Calculated properties

r2SCAN predicts that Cu3InO6 (space group P-3m1) has a magnetization M of 0.00 μ_B/atom.

PBEsol gives Ti2Co2NiCuIn2 (space group P-4m2, #115) a ΔHf of -0.28 eV/atom.

r2SCAN predicts that MnAlSi (space group P4/mmm) has a magnetization M of 0.00 μ_B/atom.

the RPA on formation and cohesion (on r2SCAN's orbitals) gives NbVC2 (space group R-3m) a formation energy from exact exchange plus RPA correlation (EXX+RPA) of -0.55 eV/atom.